Calculated properties

Cu3TaTe2Se2 [Cmm2], (010) slab
functional: r2SCAN+rVV10
semilocal ionisation energy: 4.57 eV
semilocal electron affinity: 3.24 eV

PbReO4Cl [Pmn2_1], (110) slab
functional: r2SCAN+rVV10
semilocal ionisation energy: 8.74 eV
semilocal electron affinity: 4.82 eV

LiNbO3-type ZnSnO3 [R3c], (11-20) surface
functional: r2SCAN meta-GGA
semilocal ionisation energy: 7.77 eV
semilocal electron affinity: 5.77 eV

Ra2Ca2Bi2O [I4/mmm], (001) surface
functional: r2SCAN+rVV10
semilocal ionisation energy: 2.65 eV
semilocal electron affinity: 1.94 eV

TlAl4P3S2 [P-4m2], (001) slab
functional: r2SCAN+rVV10
semilocal ionisation energy: 4.22 eV
semilocal electron affinity: 2.28 eV

AlOCl (aluminum oxychloride) [Pmmn], (001) slab
functional: r2SCAN+rVV10
semilocal ionisation energy: 8.22 eV
semilocal electron affinity: 1.57 eV

chloromagnesite (magnesium chloride), (11-20) slab
functional: r2SCAN+rVV10
semilocal ionisation energy: 7.81 eV
semilocal electron affinity: 1.45 eV

Li8HgCd3Cl16 [Pm], (001) slab
functional: r2SCAN+rVV10
semilocal ionisation energy: 8.39 eV
semilocal electron affinity: 5.95 eV

ZnF2 (zinc fluoride) [P-3m1], (0001) slab
functional: r2SCAN+rVV10
semilocal ionisation energy: 9.28 eV
semilocal electron affinity: 4.65 eV

CuAlSiSe4 [I-4], (001) slab
functional: r2SCAN+rVV10
semilocal ionisation energy: 5.02 eV
semilocal electron affinity: 3.50 eV

Zn2GeS4 [I-42m], (101) slab
functional: r2SCAN meta-GGA
semilocal ionisation energy: 6.70 eV
semilocal electron affinity: 3.75 eV

NbICl [F-43m], (100) slab
functional: r2SCAN+rVV10
semilocal ionisation energy: 4.38 eV
semilocal electron affinity: 2.80 eV

PbCu2GeS4 [P3_121], (0001) slab, against: CdTe
functional: r2SCAN+rVV10
semilocal ionisation energy: 4.62 eV
semilocal electron affinity: 3.34 eV

Rb2B9C2N7 [Amm2], (100) slab, against: water
functional: r2SCAN meta-GGA
semilocal ionisation energy: 0.85 eV
semilocal electron affinity: -0.70 eV

defect chalcopyrite zinc gallium selenide [I-4], (100) slab
functional: r2SCAN+rVV10
semilocal ionisation energy: 6.64 eV
semilocal electron affinity: 4.58 eV

Na3TcO5 [P4/nmm], (101) slab
functional: r2SCAN+rVV10
semilocal ionisation energy: 5.41 eV
semilocal electron affinity: 3.57 eV